ZrV2 (I4_1/amd), substitutional Ta on the Zr site, doped with 25% tantalum and biaxially strained by +2.4% in the (001) plane
functional: optB86b-vdW
density of states within about 0.4 eV of the Fermi level: 1.623 states/eV per atom

LiNbO3-type MgSiO3
functional: LDA
mean electron mass: 0.43 electron masses

PtNi3Ge2Si2 (Pm)
functional: GGA-PBE
lattice constant a: 5.423 Å
lattice constant b: 3.471 Å
lattice constant c: 5.860 Å

GeSi3 (Pmma)
functional: HSE06@PBE
theoretical smallest direct gap: 1.216 eV

wurtzite InN, (11-20) surface plane, slab thickness = 8.8 Å
functional: HSE
theoretical band gap: 1.2 eV
experiment: bulk InN (wurtzite, P63mc): band gap = 0.69 eV (298 K)

CoNiB2 (Amm2), neutral C interstitial, 24-atom cell
functional: GGA-PBEsol
density of states within about 0.4 eV of the Fermi level: 0.432 states/eV per atom

ferroelectric NaNO2, (100) surface plane, slab thickness = 5.3 Å
functional: GGA-PBEsol
electron affinity: 3.1 eV

VO2 (Pnma), (001) surface plane, slab thickness = 12.6 Å
functional: GGA-PBEsol
surface energy: 1.1 J/m²

Mg6Se2STe3 (P-62m)
functional: GGA-PBE
remark: doubtful
static permittivity: 20

Zr3TiC4 (Pm-3m), neutral Ti vacancy defect, 32-atom simulation cell, with respect to the elemental phases
functional: SevenNet-0 (machine-learned potential)
defect formation energy: 7.3 eV

BiSbSeTe2 (C2/m), 2D form, 1 ML
functional: PBE+D3(BJ)
mean distance to the nearest neighbour: 2.997 Å
height between the outermost atoms: 7.220 Å
lattice constant a: 4.217 Å
lattice constant b: 7.319 Å

moncheite (PtTe2), substitutional Bi on the Te site, 1 in every 18 substituted
functional: PBE+D3(BJ)
lattice constant a: 4.055 Å
lattice constant c: 5.100 Å
mean distance from the doped site to its 3 nearest neighbours: 2.782 Å
change in volume per atom: 0.643 %

C11b MoSi2, (001) surface plane, slab thickness = 3.9 Å
functional: vdW-DF-cx
remark: doubtful: it includes the strain energy of another functional's geometry
surface energy: 2.7 J/m²

vacancy-ordered double perovskite Cs2SnCl6, (110) surface plane, slab thickness = 14.6 Å
functional: GGA-PBEsol
mean distance to the nearest neighbour: 2.695 Å
distance between the film's outermost nuclei: 14.34 Å
shortest distance between two atoms: 2.421 Å

In5PAsSb3 (R3m), (11-20) surface plane, slab thickness = 8.9 Å
functional: PBEsol+D3(BJ)
theoretical band gap: 0.9 eV

Cu (Fm-3m), (111) surface, 12.6 Å film
functional: GGA-PBE
density of states within about 0.2 eV of the Fermi level: 0.322 states/eV per atom

Ni2AsSb (P-6m2), neutral As vacancy defect, 32-atom simulation cell, with respect to the elemental phases
functional: r²SCAN
remark: doubtful: it includes the strain energy of another functional's geometry
defect formation energy: 1.6 eV

InGaZnO4 (R3m), substitutional Mg on the Zn site, 1 in every 4 substituted
functional: GGA-PBE
substitution energy: -2.6 eV

Pd3Pt2NiSiGe2 (Pm)
functional: revTPSS
remark: doubtful: it includes the strain energy of another functional's geometry
energy of formation: -0.6 eV per atom

WTiNb2O8 (Pm)
functional: GGA-PBEsol
density of states within about 0.4 eV of the Fermi level: 0.472 states/eV per atom

PdNiSi (P31m)
functional: GGA-PBE
density of states within about 0.4 eV of the Fermi level: 0.256 states/eV per atom

MgGeO3 (Cm), substitutional Ga on the Ge site (6-fold site), 1 in every 6 substituted
functional: GGA-PBEsol
remark: doubtful
net spin moment of the cell: 0.999 μB
largest spin moment on one atom: 0.245 μB

TeMoO6 (P4mm)
functional: PET-OMAD-S (machine-learned potential)
volume: 14 Å³ per atom

H2NiO2 (P-3m1), sheet, 3 layers
functional: rev-vdW-DF2
height between the outermost atoms: 12.92 Å
mean spacing of the layers: 4.487 Å